{"formula": "glassy Al2O3-SiO2-Y2O3-B2O3 (36 mol% Al2O3, 20 mol% Y2O3 and 4 mol% B2O3, balance SiO2)", "xc": "r2SCAN", "remark": "a learned potential made the glass", "low-frequency dielectric constant": 8.68}
{"formula": "amorphous Si85Al15 oxide", "xc": "a learned potential", "mass density (ρ) [g/cm^3]": 2.246, "number density (ρ_N) [atoms/nm³]": 67.37, "mean cation coordination number": 4.01}
{"formula": "amorphous Al36Hf35Zr29 oxide", "xc": "r2SCAN+rVV10", "remark": "a learned potential made the glass", "mass density (ρ) [g/cm^3]": 6.326, "elastic modulus (E) [GPa]": 141, "mean cation coordination number": 5.77, "average bond distance [Å]": 2.029, "formation energy [eV/atom]": -3.52}
{"formula": "glassy Ga13Ge25S30Sb32", "xc": "r2SCAN+rVV10", "remark": "a learned potential made the glass", "mass density (ρ) [g/cm^3]": 4.819, "elastic modulus (E) [GPa]": 44.2, "CN_avg": 3.24, "average bond distance [Å]": 2.540, "formation energy [eV/atom]": -0.165}
{"formula": "glassy Sb11Se84Si5", "xc": "r2SCAN", "remark": "a learned potential made the glass", "low-frequency dielectric constant": 10.1}
{"formula": "glassy As40Se12Te48", "xc": "r2SCAN with HSE06's shift", "remark": "a learned potential made the glass; this method failed a lab check: Tauc gap, between like materials", "computed Tauc optical gap [eV]": 0.729}
{"formula": "glassy Si0.3C0.52N0.18 (ρ = 2.565 g/cm³)", "xc": "r2SCAN+rVV10", "remark": "a learned potential made the glass", "elastic modulus (E) [GPa]": 233, "CN_avg": 3.43, "average bond distance [Å]": 1.717, "formation energy [eV/atom]": 0.0583, "mean normal stress (positive in compression) [GPa]": -3.3}
{"formula": "glassy Nb0.9Bi0.1O2.4", "xc": "r2SCAN with HSE06's shift", "remark": "a learned potential made the glass", "computed Tauc optical gap [eV]": 4.22}
{"formula": "glassy Sb40Se55Te5", "xc": "r2SCAN+rVV10", "remark": "a learned potential made the glass", "mass density (ρ) [g/cm^3]": 5.259, "elastic modulus (E) [GPa]": 18.4, "CN_avg": 2.56, "average bond distance [Å]": 2.666, "formation energy [eV/atom]": -0.182}
{"formula": "glassy SiO2-La2O3-Nb2O5-Al2O3 (16.8 mol% La2O3, 13.3 mol% Nb2O5 and 9.8 mol% Al2O3, balance SiO2)", "xc": "r2SCAN with HSE06's shift", "remark": "a learned potential made the glass", "computed Tauc optical gap [eV]": 4.81, "optical constant n at 633 nm": 1.798}
{"formula": "glassy Ge12S68Si20", "xc": "r2SCAN+D3", "remark": "a learned potential made the glass", "formation energy [eV/atom]": -0.471}
{"formula": "glassy Si0.78Zr0.22O2", "xc": "r2SCAN", "remark": "a learned potential made the glass", "low-frequency dielectric constant": 5.60}